Calculated properties

formula & symmetry & case & functional & result & observed \\
\hline
AlAs$_{3}$Ga$_{2}$ & P3m1 & - & DFT-r2SCAN & cell parameter a 4.010 Å; c lattice constant 9.818 Å; ρ 4.750 g/cm³; mean nearest-neighbour (NN) spacing 2.453 Å; minimum interatomic distance 2.451 Å & - \\
K2As2SnS6 & P-3 & Mg substituting for As, 1 in 6 & DFT-PBEsol & cell parameter a 6.494 Å; c lattice constant 7.440 Å; mean dopant–neighbour distance over the 3 closest atoms 2.517 Å; relative change in volume per atom -2.334 % & - \\
HfSe$_{4}$Zr & I$\bar{4}$m2 & - & DFT-PBEsol & cell parameter a 5.271 Å; c lattice constant 10.92 Å & - \\
W9GaSi17 & C2 & - & DFT-PBE & cell parameter a 13.93 Å; lattice parameter b 8.035 Å; c lattice constant 8.069 Å & - \\
InPPd$_{5}$ & P4/mmm & - & DFT-r2SCAN & cell parameter a 3.954 Å; c lattice constant 6.970 Å & a = 3.928, c = 6.917 Å (tetragonal) \\
CuPt-ordered AlAs$_{2}$Ga & - & - & DFT-PBEsol & cell parameter a 4.011 Å; c lattice constant 19.65 Å; ρ 4.486 g/cm³; mean nearest-neighbour (NN) spacing 2.455 Å; average distance between As and its 4 nearest neighbours 2.456 Å & - \\
In5AlP6 & Pm & As substituting for P (site 3 of 6), 1 in 12 & DFT-PBE & cell parameter a 7.232 Å; lattice parameter b 4.173 Å; c lattice constant 10.22 Å; mean dopant–neighbour distance over the 4 closest atoms 2.632 Å; relative change in volume per atom 0.926 % & - \\
TaNbCr4 & F-43m & Ti substituting for Ta, 1 in 4 & DFT-PBEsol & cell parameter a 6.851 Å; mean dopant–neighbour distance over the 16 closest atoms 2.861 Å; relative change in volume per atom -0.443 % & - \\